Computed values

r2SCAN+rVV10 gives NbSe2Br2 (space group C2/m) (temperature: 300 K) a third-order anharmonic force in classically sampled thermal configurations as a percent of the harmonic force of 16, a percentage share of four-phonon interactions in the scattering of heat-conducting phonons of 7 and a percentage contribution of tunneling to thermal conductivity of 2.
r2SCAN+rVV10 predicts that VRbP2S7 (space group C2) (temperature: 300 K) has a third-order anharmonic force in classically sampled thermal configurations as a percent of the harmonic force of 17, a percentage share of four-phonon interactions in the scattering of heat-conducting phonons of 23 and a percentage contribution of tunneling to thermal conductivity of 21.
r2SCAN predicts that SrSiO3 (space group Pna21) (temperature: 300 K) has a third-order anharmonic force in classically sampled thermal configurations as a percent of the harmonic force of 14, a percentage share of four-phonon interactions in the scattering of heat-conducting phonons of 14 and a percentage contribution of tunneling to thermal conductivity of 7.
r2SCAN predicts that NbTaCu6Se8 (space group F-43m) (temperature: 600 K) has a third-order anharmonic force in classically sampled thermal configurations as a percent of the harmonic force of 27, a percentage share of four-phonon interactions in the scattering of heat-conducting phonons of 18 and a percentage contribution of tunneling to thermal conductivity of 5.
r2SCAN gives La3O3S (space group R-3) (temperature: 300 K) a third-order anharmonic force in classically sampled thermal configurations as a percent of the harmonic force of 16, a percentage share of four-phonon interactions in the scattering of heat-conducting phonons of 3 and a percentage contribution of tunneling to thermal conductivity of 3.
r2SCAN gives Ga3CuAs2Se2 (space group P-4m2) (temperature: 300 K) a third-order anharmonic force in classically sampled thermal configurations as a percent of the harmonic force of 19, a percentage share of four-phonon interactions in the scattering of heat-conducting phonons of 12 and a percentage contribution of tunneling to thermal conductivity of 1.
r2SCAN+rVV10 gives Ga2SbP (space group P-4m2) (temperature: 600 K) a third-order anharmonic force in classically sampled thermal configurations as a percent of the harmonic force of 24, a percentage share of four-phonon interactions in the scattering of heat-conducting phonons of 22 and a percentage contribution of tunneling to thermal conductivity of 1.
r2SCAN+U gives CoNi2TeO6 (space group R3) (temperature: 600 K) a third-order anharmonic force in classically sampled thermal configurations as a percent of the harmonic force of 20, a percentage share of four-phonon interactions in the scattering of heat-conducting phonons of 8 and a percentage contribution of tunneling to thermal conductivity of 8.
r2SCAN gives half-Heusler PtTiGe (temperature: 300 K) a third-order anharmonic force in classically sampled thermal configurations as a percent of the harmonic force of 14, a percentage share of four-phonon interactions in the scattering of heat-conducting phonons of 3 and a percentage contribution of tunneling to thermal conductivity of 1.
r2SCAN gives Ba3Ge6O12N2 (space group P-3) (temperature: 300 K) a third-order anharmonic force in classically sampled thermal configurations as a percent of the harmonic force of 16, a percentage share of four-phonon interactions in the scattering of heat-conducting phonons of 14 and a percentage contribution of tunneling to thermal conductivity of 19.
r2SCAN+U predicts that Mn3TiO8 (space group P63mc) (at 300 K) has a third-order anharmonic force in classically sampled thermal configurations as a percent of the harmonic force of 13, a percentage share of four-phonon interactions in the scattering of heat-conducting phonons of 2 and a percentage contribution of tunneling to thermal conductivity of 2.
r2SCAN gives SrMg2S3 (space group P-3m1) (at 300 K) a third-order anharmonic force in classically sampled thermal configurations as a percent of the harmonic force of 18, a percentage share of four-phonon interactions in the scattering of heat-conducting phonons of 12 and a percentage contribution of tunneling to thermal conductivity of 6.
r2SCAN+U gives NiMnO2(OH) (space group Cmc21) (at 300 K) a third-order anharmonic force in classically sampled thermal configurations as a percent of the harmonic force of 17, a percentage share of four-phonon interactions in the scattering of heat-conducting phonons of 5 and a percentage contribution of tunneling to thermal conductivity of 1.
r2SCAN+rVV10 predicts that Al2MgTe3Se (space group P1) (temperature: 600 K) has a third-order anharmonic force in classically sampled thermal configurations as a percent of the harmonic force of 26, a percentage share of four-phonon interactions in the scattering of heat-conducting phonons of 15 and a percentage contribution of tunneling to thermal conductivity of 3.
r2SCAN gives Mg2ZnS3 (space group Cc) (at 600 K) a third-order anharmonic force in classically sampled thermal configurations as a percent of the harmonic force of 29 and a percentage share of four-phonon interactions in the scattering of heat-conducting phonons of 15.
r2SCAN gives GaRhTiMg (space group F-43m) (temperature: 300 K) a third-order anharmonic force in classically sampled thermal configurations as a percent of the harmonic force of 13, a percentage share of four-phonon interactions in the scattering of heat-conducting phonons of 7 and a percentage contribution of tunneling to thermal conductivity of 4.